Simulation summary

Formula; Symmetry; System; Theory; Remark; Result
gas-phase reaction Mo(MeCp)(CO)2(NO) + C6H5OH → Mo(OC6H5)(CO)2(NO) + MeCpH; -; "second reactant: a molecular model of a phenolic hydroxyl; surface modeled: an oxidised carbon mask, or a resist; MeCpH: 1-methylcyclopentadiene"; PBE0-D3(BJ)//ωB97X-D3(BJ); "not checked against measurements; the new group bends back onto the metal, which a surface may not allow"; heat of reaction ΔH at 298 K 138.9 kJ mol⁻¹
Hf(NH)Cl adsorbed on the Hf/N-terminated HfN(100) surface; -; -; rev-vdW-DF2; -; "shortest Hf–N bond length between adsorbate and surface 2.06 Å; minimum Hf(ads)-Hf(surf) bond distance 3.05 Å; shortest Cl–Hf bond length between adsorbate and surface 2.70 Å; shortest N–Hf bond length between adsorbate and surface 2.14 Å; d_Hf–Cl of the adsorbed species 2.52 Å; d_Hf–N of the adsorbed species 1.98 Å"
gaseous Si(iBu)Cl3; -; name: trichloro(isobutyl)silane; PBE0-D3(BJ)//ωB97X-D3(BJ); this method's mean absolute error is over its lab check's limit; AEA 0.40 eV
intermetallic Al3Sc; Pm-3m, No. 221; free-standing [111] NW (diameter 1.31 nm), 56 atoms/cell, cell formula Al42Sc14, 300 K, I ∥ wire axis; RPBE on rescaled r2SCAN geometries; not checked against measurements; "conductance in the ballistic limit 3.53 G₀; Sharvin conductance per unit area 0.198 ×10¹⁵ S/m²; specific ballistic conductance (G/A) divided by its bulk value 0.370; bulk-normalized conductivity (CRTA, same τ as bulk) 0.102"
InGaZnO4 in a low-density amorphous state at 4.75 g/cm³; -; O atom (bonded to 2 Ga and 1 Zn at 1.87 to 1.91 Å), melt-quench model no. 5, without defects; r2SCAN meta-GGA; "such values missed their lab check; a learned potential made the glass"; "C_Q(¹⁷O) 5.89 MHz; quadrupolar asymmetry parameter η_Q 0.28"
intermetallic Ru2Al3; I4/mmm, No. 139; Al vacancy defect (Vac_Al), Wyckoff position 2a of Al; PBEsol + defect scattering theory; not checked against measurements; average residual resistivity per at.% over crystal directions, dilute limit 23.7 μΩ cm per at.%
H-containing amorphous SiBCN (8 at.% H, simulated as Si28B24N54C8H10); -; one Ar atom, at the bottleneck of one simulation cell, in a ring of 5 Si, 4 B, 1 C and 8 N atoms, centered 1.71 Å from the nearest atom of the unperturbed glass, shortest contact Ar–H 1.91 Å; PBE0-D3(BJ) on r2SCAN+rVV10 geometries; "not checked against measurements; the glass is a bond-switching model"; "permeation energy barrier ΔE_perm (top of the easiest pathway through the glass, with the free gas as zero) 0.66 eV; energy barrier for diffusion along the easiest path through the glass (highest point minus lowest-energy site) 0.93 eV"
β-Ga2O3; -; C-F pair (C_O–F_O), lowest-energy configuration for each charge state; DD-r2SCAN; not checked against measurements; "relaxation volume in charge state -1 with the Fermi level at the valence band maximum 11.9 Å³; Ω_rel for q = -1 with E_F at the conduction-band minimum 4.7 Å³; linear strain dependence of the formation energy under in-plane biaxial tension on (001), defect charge -1, Fermi level pinned at the valence band edge -244 meV/%; strain derivative of the defect formation energy under uniaxial tension along [100], charge state -1, Fermi level at the VBM -71 meV/%"
O-vacancy defect in an a-In-Zn-O film composition of In:Zn = 1:5 (atomic); -; realization no. 6 of the 150-atom cell; r2SCAN meta-GGA; "a learned potential made the glass; not checked against measurements"; "all-O-site mean energy relative to the global minimum found, q = +2, each site only locally optimized 1.20 eV; σ_E over all O sites (q = +2, each only locally relaxed) 0.52 eV"
Cl on O's site in amorphous In-Zn oxide (In:Zn = 1:2); -; at an O site originally bonded to Zn at 1.87 Å, Zn at 1.89 Å, In at 2.13 Å, Fermi level at the conduction band minimum, against ½Cl2 and ½O2; HSE06 (relaxed in HSE06); "a learned potential made the glass; not checked against measurements; one site in one model; includes a lasting rearrangement of the glass"; formation energy in charge state -1 2.61 eV
SiO2/Si(001) (model 3); -; "O atom (bonded to 1 H at 1.05 Å and 2 Si at 1.72 Å; bonded to the added H; 4.2 Å into the amorphous SiO2 from the interface) at interstitial H (charge +1; 4.8 Å into the amorphous SiO2 from the interface) in a stack"; HSE06 hybrid DFT; one small model of the interface; IAO partial charge on O in the ground state -0.79 e
O-terminated TiN(111) (1 ML of O on the sites of the next N layer, with H on one third of the O atoms); -; -; r2SCAN ΔSCF on r2SCAN+rVV10 geometries; "its lab check passed, but had no case like this; an idealized termination"; BE(N 1s, bulk interior) rel. to E_F, calibrated to one expt. line 397.22 eV